WC gives tetragonal La<sub>2</sub>CoVS<sub>6</sub> (lanthanum cobalt vanadium sulfide) (P4/mmm) a density of states within about 0.2 eV of the Fermi energy of 0.666 states/eV per atom, a DOS spin polarization near E<sub>F</sub> of 76.52 % and a highest spin magnetic moment among all atomic sites of 1.133 Bohr magnetons.

DFT-PBE predicts that orthorhombic HfZrTiN<sub>3</sub> (hafnium zirconium titanium nitride) (Imm2) (+1.6% biaxial strain parallel to (001), zero out-of-plane strain) has a density of states within about 0.2 eV of the Fermi energy of 0.414 states/eV per atom, a strain energy of 10.36 meV/atom and a mean in-plane normal stress in the tension-positive convention of 9.165 GPa.